DFT results

With r²SCAN, we obtain for tetragonal (P42/nmc) HfO2 with La on 12.5% of the cation sites, Ti on 6.25% of the cation sites and compensating vacancies on 3.12% of the O sites (stress-free, one quasi-random Hf26La4Ti2O62 cell) (remark: not checked against measurements; the tetragonal cell is distorted, and is tetragonal only on average) a direction-averaged optical permittivity of 4.73.
Calculations on monoclinic ZrO2, space group P21/c, with Ti substituted on 9.38% of the cation sublattice (0 GPa, Zr29Ti3O64 quasirandom supercell, single configuration) with DFT-LDA (remark: not checked against measurements) yield a direction-averaged optical permittivity of 5.49.
Calculations on dysprosium-doped Hf0.5Zr0.5O2, monoclinic P21/c polymorph, 12.5% cation-site substitution, 3.12% of O sites vacant as compensation (0 GPa, Hf14Zr14Dy4O62 quasirandom supercell, single configuration) with DFT-LDA (remark: not checked against measurements) yield a direction-averaged optical permittivity of 4.99.
With HSE, we obtain for polar orthorhombic (Pca21) HfO2 with 12.5% Ce on the cation sites, the dopants clustered on neighbouring sites (fully relaxed Hf28Ce4O64 supercell) (remark: not checked against measurements) a direction-averaged optical permittivity of 4.57.
Calculations on polar o-Hf0.5Zr0.5O2 with 3.12% of the cations replaced by Te (0 GPa, Zr16Hf15TeO64 quasirandom supercell, single configuration) with r2SCAN+rVV10 (remark: not checked against measurements) yield a direction-averaged optical permittivity of 4.98.
With GGA-PBEsol, we obtain for polar orthorhombic (Pca21) ZrO2 with La on 6.25% of the cation sites and H on 3.12% of the anion sites (stress-free, one quasi-random Zr30La2O62H2 cell) (remark: not checked against measurements) a direction-averaged optical permittivity of 5.50.
Calculations on tetragonal (P42/nmc) Hf0.5Zr0.5O2 with Ce on 37.5% of the cation sites (stress-free, one quasi-random Ce12Hf10Zr10O64 cell) with DFT-LDA (remark: not checked against measurements; the tetragonal cell is distorted, and is tetragonal only on average) yield a direction-averaged optical permittivity of 6.39.
Calculations on polar o-Hf0.5Zr0.5O2 (Pca2_1) with a cation sublattice that is 12.5% V and 3.12% vacant, the vacancies compensating the V (0 GPa, Zr14Hf13V4O64 quasirandom supercell, single configuration) with DFT-LDA (remark: not checked against measurements) yield a direction-averaged optical permittivity of 5.73.
Calculations on monoclinic HfO2, space group P21/c, with Zr substituted on 75% of the cation sublattice (0 GPa, Zr24Hf8O64 quasirandom supercell, single configuration) with r²SCAN (remark: not checked against measurements) yield a direction-averaged optical permittivity of 4.78.
With DFT-LDA, we obtain for monoclinic (P21/c) ZrO2 with Yb on 6.25% of the cation sites and compensating vacancies on 1.56% of the O sites (stress-free, one quasi-random Zr30Yb2O63 cell) (remark: not checked against measurements) a direction-averaged optical permittivity of 5.21.
With DFT-LDA, we obtain for the tetragonal P42/nmc phase of HfO2 with Sn on 3.12% of the cation sublattice and charge-uncompensated vacancies on 1.56% of the O sublattice (0 GPa, Hf31SnO63 quasirandom supercell, single configuration) (remark: not checked against measurements; the cell is held, and may deform if free) a direction-averaged optical permittivity of 5.31.
Calculations on polar orthorhombic HfO2 (space group 29) with cation-site Nd at 18.8% and compensating O vacancies on 4.69% of the O sublattice (0 GPa, Hf26Nd6O61 quasirandom supercell, single configuration) with r2SCAN+rVV10 (remark: not checked against measurements; the polar phase is strongly distorted) yield a direction-averaged optical permittivity of 4.60.
Calculations on zinc-doped ZrO2, monoclinic P21/c polymorph, 3.12% cation-site substitution, 1.56% of O sites vacant as compensation (0 GPa, Zr31ZnO63 quasirandom supercell, single configuration) with GGA-PBEsol (remark: not checked against measurements) yield a direction-averaged optical permittivity of 5.25.
Calculations on tetragonal (P42/nmc) ZrO2 with La on 6.25% of the cation sites and compensating vacancies on 1.56% of the O sites (clamped to the polar phase's (111) plane at +2% biaxial strain, in its own lowest orientation, one quasi-random Zr30La2O63 cell) with GGA-PBEsol (remark: not checked against measurements; the tetragonal cell is distorted, and is tetragonal only on average) yield a direction-averaged optical permittivity of 5.45.
With HSE, we obtain for tetragonal (P42/nmc) HfO2 with Gd on 12.5% of the cation sites and Nb on 12.5% of the cation sites (stress-free, one quasi-random Hf24Gd4Nb4O64 cell) (remark: not checked against measurements; the tetragonal cell is distorted, and is tetragonal only on average) a direction-averaged optical permittivity of 4.51.
Calculations on Ca-doped tetragonal (P42/nmc) HfO2 with Ca on 3.12% of cation sites and compensating vacancies on 1.56% of O sites (epitaxially strained to the (111) plane of the polar phase at -2% biaxial strain, in its own lowest-energy orientation, single Hf31CaO63 SQS) with DFT-LDA (remark: not checked against measurements; the tetragonal cell is distorted, and is tetragonal only on average) yield a direction-averaged optical permittivity of 5.00.
Calculations on monoclinic Hf0.5Zr0.5O2, space group P21/c, with Ti substituted on 9.38% of the cation sublattice (0 GPa, Zr15Hf14Ti3O64 quasirandom supercell, single configuration) with GGA-PBEsol (remark: not checked against measurements) yield a direction-averaged optical permittivity of 5.33.
With r2SCAN+rVV10, we obtain for polar o-HfO2 co-doped on the cation sublattice with Al (12.5%) and Ta (12.5%) (0 GPa, Hf24Al4Ta4O64 quasirandom supercell, single configuration) (remark: not checked against measurements) a direction-averaged optical permittivity of 4.66.
With r2SCAN+rVV10, we obtain for tetragonal (P42/nmc) HfO2 with Sn on 6.25% of the cation sites (clamped to the polar phase's (111) plane at +2% biaxial strain, in its own lowest orientation, one quasi-random Hf30Sn2O64 cell) (remark: not checked against measurements; the tetragonal cell is distorted, and is tetragonal only on average) a direction-averaged optical permittivity of 4.68.
Calculations on tetragonal (P42/nmc) ZrO2 with Er on 12.5% of the cation sites and compensating vacancies on 3.12% of the O sites (stress-free, one quasi-random Zr28Er4O62 cell) with r²SCAN (remark: not checked against measurements) yield a direction-averaged optical permittivity of 4.94.
With r²SCAN, we obtain for tetragonal (P42/nmc) ZrO2 with Y on 6.25% of the cation sites and compensating vacancies on 1.56% of the O sites (clamped to the polar phase's (001) plane at +2% biaxial strain, in its own lowest orientation, one quasi-random Zr30Y2O63 cell) (remark: not checked against measurements; the tetragonal cell is distorted, and is tetragonal only on average) a direction-averaged optical permittivity of 4.80.
With GGA-PBEsol, we obtain for lutetium-doped HfO2, monoclinic P21/c polymorph, 18.8% cation-site substitution, 4.69% of O sites vacant as compensation (0 GPa, Hf26Lu6O61 quasirandom supercell, single configuration) (remark: not checked against measurements) a direction-averaged optical permittivity of 4.75.
Calculations on monoclinic (P21/c) HfO2 with Al on 6.25% and Si on 3.12% of cation sites and compensating vacancies on 1.56% of O sites (0 GPa, Hf29Al2SiO63 quasirandom supercell, single configuration) with GGA-PBEsol (remark: not checked against measurements) yield a direction-averaged optical permittivity of 4.78.
With HSE, we obtain for polar orthorhombic ZrO2 (space group 29) with cation-site Tb at 6.25% and compensating O vacancies on 1.56% of the O sublattice (0 GPa, Zr30Tb2O63 quasirandom supercell, single configuration) (remark: not checked against measurements) a direction-averaged optical permittivity of 4.61.